Task: estimate the r2SCAN meta-GGA result for Hf3Zr3ZnSb2 (P-62m).
Answer: electrons per atom (filled shells, Hf 5d) 3.2, band centre from the Fermi level (filled shells, Hf 5d) -1.58 eV, electrons per atom (filled shells, Zr 4d) 3.2, band centre from the Fermi level (filled shells, Zr 4d) -1.63 eV, electrons per atom (filled shells, Zn 3d) 9.9 and band centre from the Fermi level (filled shells, Zn 3d) -7.25 eV

Q: What does r2SCAN+rVV10 give for C3H7NO2 (P212121)?
A: The electrons per atom (filled shells, N 2p) is 3.6 and the band centre from the valence band top (filled shells, N 2p) is -6.61 eV.

Q: What does r2SCAN meta-GGA give for BaRh6Sb4 (P-6m2)?
A: The electrons per atom (filled shells, Ba 5p) is 5.9, the band centre from the Fermi level (filled shells, Ba 5p) is -13.34 eV, the electrons per atom (filled shells, Rh 4d) is 8.5, the band centre from the Fermi level (filled shells, Rh 4d) is -2.54 eV, the electrons per atom (filled shells, Sb 5s) is 1.6 and the band centre from the Fermi level (filled shells, Sb 5s) is -10.37 eV.

Q: What does r2SCAN meta-GGA give for Hf4PdGa3 (Pmm2)?
A: The electrons per atom (filled shells, Ga 4p) is 2.5 and the band centre from the Fermi level (filled shells, Ga 4p) is -2.75 eV.